Computed values

Q: What does r²SCAN give for Rh1 Sn1 (P21/c)?
A: The mass density is 10.71 g cm⁻³, the ΔE vs. competing phases is 57 meV per atom, the cohesive energy of the solid is 4.78 eV per atom and the DOS(EF) is 0.26 per eV per atom.

Task: estimate the HSE06 result for As2 Mg1 Zn2 (P-3m1).
Answer: low-frequency dielectric constant 29